Simulation summary

* Ti2SiGe (C2/m): PET-OMAD-S (machine-learned potential) formation enthalpy -0.58 eV/atom